First-principles data

| compound | symmetry | case | theory | remark | result |
|---|---|---|---|---|---|
| step Rh(C8H12)* + O* → Rh(cyclo-CCH2CH2CHCHCH2CH2CH)* + OH* on Rh(100) | - | cod: 1,5-cyclooctadiene | harmonic transition-state theory on optB88-vdW//rev-vdW-DF2 | the same calculation in rev-vdW-DF2 missed its lab check on barriers | log10 of the forward rate constant in s⁻¹ (200 °C, per site at unit coverages) 4.8; log10 of the forward rate constant in s⁻¹ (300 °C, per site at unit coverages) 6.1; log10 of the forward rate constant in s⁻¹ (400 °C, per site at unit coverages) 6.9; log10 of the backward rate constant in s⁻¹ (300 °C, per site at unit coverages) 5.9 |
| bare α-Al2O3(0001) | - | band of the antisymmetric Si-C stretch of CH3 bonded to Si (mixed with the rock of CH3 bonded to Si; 2 modes per cell) at the reacting site after the step SiMe3(NMe2) → SiMe3* + NMe2*, 1.4 nm² cell | r2SCAN+rVV10 | such values missed their lab check in r2SCAN+rVV10; other bonds also changed, which the equation doesn't show; the product may have lower forms | harmonic wavenumber of the band's lowest mode 678 cm-1; harmonic wavenumber of the band's highest mode 702 cm-1 |
| otherwise clean Si(001)-2×1 | - | reaction CH3* → CH2* + H* (decomposition of an adsorbed fragment; the group's H moves to a surface Si atom that is bonded to its site, and its C atom bonds to a surface Si atom that is bonded to its site) at neighbouring atoms of two dimers in one row (Si-CH3 and Si-H), slab area 2.36 nm² per cell | r2SCAN+rVV10 | not checked against measurements | reaction energy (to the product, at the best site found) -0.07 eV |
| Ti(0001) with 3.4 I per nm² on its terrace | - | etch step *TiI2 + *I → TiI3(g) (the Ti is an adatom, and takes I from the terrace), 1.19 nm² cell | r2SCAN+rVV10 | not checked against measurements; r2SCAN+rVV10's magnetism here may be an artefact | reaction energy (to the adsorbed product in its lowest form found) 0.05 eV |
| monoclinic HfO2 | P21/c | Lu on Hf's site next to W on Hf's site, charge 0, spin 1/2, about C1 symmetry, nucleus: O with 1 W at 2.12 Å and 3 Hf at 2.17 to 2.27 Å, 2.12 Å from the atom with the most spin | r2SCAN on HSE06 geometries | - | quadrupole coupling eQVzz/h of ¹⁷O -2.26 MHz; net spin on the atom (in its Voronoi cell) 0.039 electrons |
| Mo replacing Cu at the Σ5 [001](210) symmetrical tilt boundary of fcc Cu | - | Mo at one atom per 0.14 nm² of GB, loading along the GB normal at 0 K, no Poisson relaxation, 30-site bicrystal cell, narrowest dimension 3.6 Å, GB separation 12 Å, strain from clean bicrystal length L0, σ > 0 in tension | PBEsol | - | normal stress (at 30% strain) 23.0 GPa |
| Ir(CH2CHCH2)2* → Ir(CH2CHCH2)* + CH2CHCH2* on Ir(100) | - | - | RPBE//rev-vdW-DF2 | close to its periodic image, so may depend on the cell's size; an earlier saddle may be higher | activation barrier from the adsorbed reactant 0.39 eV |
| RuTi | Pm-3m | Sc replacing Ru, chemical-potential range limited by precipitation of the pure elements or by vacancies forming spontaneously, without other compounds as competing phases | r2SCAN | not checked against measurements; may not be converged with the cell's size | solution energy (Ru-rich, Sc from bulk Sc) 2.88 eV; solution energy (Ti-rich, Sc from bulk Sc) 1.18 eV |
| Ge(100) (2×1) dimer surface, one OH and one H per dimer, OH on the same-side atom of successive dimers | - | reaction O-H* + SiH(NMe2)3 → O-SiH(NMe2)2* + HNMe2 (first ligand exchange), periodic surface cell, 1.28 nm² | RPBE//r2SCAN+rVV10 | r2SCAN+rVV10 missed its lab check on barriers | activation barrier (from the adsorbed state) 0.77 eV; transition-state energy (relative to the separated reactants) 1.07 eV; reverse barrier (from the adsorbed products) 0.98 eV; overall barrier (largest rise from any state to a later one, desorption included) 1.07 eV |
| As dangling bond backed by one As atom, one Ga atom and one In atom near the Al2O3 interface with the As-terminated (001) face of In0.5Ga0.5As | - | 1.4 Å into the In0.5Ga0.5As from interface 2, the lower As-terminated (001) face of In0.5Ga0.5As against Al2O3, total charge 0, reaction: As-H + H′2 → As-H′ + HH′ | HSE06 | one path at one site in one model; an end point may not be fully relaxed; not checked against measurements | energy of the final state relative to the neutral passivated site alone and H2 in the gas 0.21 eV |
| BN | F-43m | C on N's site next to a vacancy of B, charge -1, spin 1/2, about Cs symmetry, nucleus: N with 4 B at 1.55 to 1.59 Å, 2.48 Å from the atom with the most spin, mean of 2 alike | DD-PBE0 on HSE06 geometries | - | isotropic ¹⁴N hyperfine coupling a 4.78 MHz; axial ¹⁴N hyperfine coupling b (A∥ = a + 2b) 1.69 MHz; quadrupole coupling eQVzz/h of ¹⁴N 0.04 MHz; net spin on the atom (in its Voronoi cell) 0.026 electrons |
| wurtzite GaN | P63mc | Sc-Mn pair (Sc_{Ga}–Mn_{Ga}), charge 0, spin 2, about Cs symmetry, nucleus: Ga with 4 N at 1.93 to 1.96 Å, 3.22 Å from the atom with the most spin, mean of 2 alike | DD-PBE0 on HSE06 geometries | the isotropic part lacks core polarization | isotropic ⁶⁹Ga hyperfine coupling a 19.3 MHz; axial ⁶⁹Ga hyperfine coupling b (A∥ = a + 2b) 1.46 MHz |
| Si-Si bond cleavage in Si(SiH3)(OH)2-SiH3 (a cluster model of silicon) by OH⁻ in aqueous solution | - | associative pathway, 6 additional explicit waters, etchant concentration 1 mol/L | ωB97M-V/SMD//B3LYP-D4 | this method missed its lab check | electronic energy of the product complex relative to the separated reactants -192.1 kJ/mol |
| WO3(001) (monoclinic phase, bare surface) | - | etch step *W + *OH + HCl(g) → *W-Cl + H2O(g) (HCl turning OH into H2O; once the site has reacted with 1 HCl), 1.08 nm^2 surface supercell | HSE06-D3(BJ)//r2SCAN+rVV10 | not checked against measurements | adsorption energy before reaction (negative if bound) -0.54 eV; reaction energy (from the separated reactants to the separated products) 1.51 eV; reaction energy (from the separated reactants to the adsorbed products, before desorption) -0.60 eV |
| low-cristobalite SiO2(101) (single-silanol coverage: 4.9 nm⁻²) | - | band of the C-H stretch of CH bonded to two C and Ru (the lower in wavenumber of 2 such; 3 modes per cell) at the reacting site after the step Ru(chd)(CO)3 → Ru(chd)(CO)2* + CO (chd = 1,3-cyclohexadiene), supercell cross-section 1.6 nm² | r2SCAN+rVV10 | the product may have lower forms | mean length of the stretching bonds 1.088 Å; Cartesian force constant between the bond's two atoms (along the bond) 31.6 eV/Å² |
| bilayer of GaSe-type GaInS2 (S-In-Ga-S from the bottom) on ZrS2 in AbC CbbC stacking | - | bottom-up stacking notation, uppercase anions, strained into a commensurate 1×1 cell | HSE06-D3(BJ) on r2SCAN+rVV10 geometries | not checked against measurements | electrostatic potential step (vacuum above minus below) 495.1 mV |
| polar Pca2₁ ZrO2 with cation-site La and anion-site F fractions of 6.25% and 3.12% respectively | - | stress-free, one Zr30La2O62F2 SQS, homogeneous ferroelectric reversal, oxygen shifting across the cation planes via the Pbcm phase | PBEsol | the same calculation in r2SCAN+rVV10 missed its lab check; real films switch at far lower fields | intrinsic coercive field from the path's steepest slope (forward) 14.7 MV/cm; intrinsic coercive field from the path's steepest slope (backward) 14.0 MV/cm |
| ligand redistribution MoO2Br2(g) + TiCl4(g) → MoO2BrCl(g) + TiBrCl3(g) | - | - | ωB97M-V//ωB97X-D3(BJ) | not checked against measurements | reaction enthalpy at 298 K 5.1 kJ/mol; Gibbs energy of reaction at 100 °C and 1 bar -1.3 kJ/mol; Gibbs energy of reaction at 200 °C and 1 bar -2.9 kJ/mol; Gibbs energy of reaction at 300 °C and 1 bar -4.5 kJ/mol; Gibbs energy of reaction at 400 °C and 1 bar -6.1 kJ/mol |
| RuAl | Pm-3m | Ir replacing Al | r2SCAN | - | Bader charge of Ir -0.48 e; magnetic moment of Ir 0.98 μB; relaxation volume 2.8 Å³; shortest Ir-Ru distance 2.59 Å; shortest Ir-Al distance 3.00 Å |
| gas-phase dissociative electron attachment e⁻ + Ti(OMe)3(OSiMe3) → Ti(OMe)2(OSiMe3) + OCH3⁻ | - | - | PBE0-D3(BJ)//ωB97X-D3(BJ) | not checked against measurements | thermochemical threshold energy at 0 K 2.51 eV |
| polar o-Hf0.5Zr0.5O2 with 12.5% of the cations replaced by Eu and 3.12% of the O sites left vacant as compensation | - | fully relaxed, single Hf14Zr14Eu4O62 SQS | HSE06 | not checked against measurements | mean optical permittivity 4.43 |
| amorphous In-Ga mixed oxide with a molar In-to-Ga ratio of 1:1 | - | O atom (bonded to 1 In and 2 Ga; 2.72 Å from the defect) at an O vacancy holding one H (charge -1; as H on metal; the missing O was bonded to 1 In and 2 Ga; nearest metals Ga at 1.6 Å, Ga at 1.6 Å, In at 2.3 Å, In at 3.4 Å and Ga at 3.6 Å) | HSE06 on r2SCAN geometries | such values missed their lab check; a learned potential made the glass; metals trap two of the electrons, and in HSE06 such forms are almost never as stable as charge +1 | quadrupole coupling C_Q of ¹⁷O 6.38 MHz |
| 4H-SiC | P63mc | P-B pair (P_{Si}–B_{C}), 4H polytype, charge +1, spin 1/2, on the quasi-cubic site of C and the quasi-cubic site of Si, about C1 symmetry, nucleus: Si with 3 C at 1.87 to 1.90 Å and 1 B at 2.02 Å, 2.02 Å from the atom with the most spin | HSE06 | - | net spin on the atom (in its Voronoi cell) 0.074 electrons; net s spin on the atom (in its PAW sphere) 0.001 electrons; net p spin on the atom (in its PAW sphere) 0.042 electrons; net d spin on the atom (in its PAW sphere) 0.013 electrons |
| an O vacancy with added F near the interface of amorphous HfO2 on amorphous SiO2 | - | 2.7 Å into the amorphous HfO2 from interface 1 | HISS | one site in one model; includes a wider rearrangement of the stack; not checked against measurements | binding energy (positive if bound) relative to a free F atom (Fermi level at the CBM of amorphous HfO2) 7.28 eV |